DFT results

Compound  Space group  System  Method  Energy of formation [eV per atom]
Ti6Ga2O  P-3m1  -  r²SCAN  -0.97
InNb6Te8  P-6  -  r²SCAN  -0.51
KRhSn  P4/nmm  -  r²SCAN  -0.38
As2Te2Se  R-3m  -  optB86b-vdW  -0.06
K3GdI6  C2  -  r2SCAN+rVV10  -1.63
GdGaAl  P-6m2  -  r²SCAN  -0.63
Hf2Zr2Co2In5  P2/m  -  r²SCAN  -0.38
In24V7AsO56  Fmm2  -  r²SCAN  -1.98
SnTa2O6  C2/c  -  HSE06  -2.58
YbBr2  Pbca  -  r²SCAN  -2.17
Ruddlesden–Popper Sr3Ru2O7  Ccce  -  r²SCAN  -2.23
Nb5W3  P4/mmm  -  r²SCAN  -0.03
Nb3W2Mo4  P-3m1  -  r²SCAN  -0.10
wurtzite-kesterite Cu2ZnSiS4  -  -  HSE06  -0.70
CaZr3N4  Pm-3m  -  r²SCAN  -1.80
Er2SnI2  R-3m  -  HSE06+D3  -1.25
CaMg8Hg15Cd8S32  I-4  -  HSEsol  -0.77
CaIn2Te4  I-4  -  r2SCAN+rVV10  -0.76
Mg2CdZn2S5  Cm  -  r²SCAN  -1.20
FePd2Au  P4/mmm  -  OFR2  -0.10
Hf2Ta2C3F  R3m  spin polarization neglected  r²SCAN  -1.10
Pb9TiO11  P4  spin polarization neglected  r2SCAN+rVV10  -1.58
Rb3InS3  C2/m  -  HSE06  -1.17
NiFeS4  P2_1/c  -  r²SCAN  -0.46
TaBSe  Cmcm  -  r2SCAN+rVV10  -0.55
Sr3Pd2P3  Cmcm  -  r²SCAN  -1.12
Sc2InS  R-3m  -  r2SCAN+rVV10  -1.34
Ca23CuF48  Cmmm  -  HSE06  -3.97
Na3BS3  C2/c  -  r2SCAN+rVV10  -1.13
DyNi2Si2  I4/mmm  -  r²SCAN  -0.88
Ta2Te  P-3m1  spin polarization neglected  r2SCAN+rVV10  0.13
Sc3AlO6  R-3  -  r²SCAN  -3.72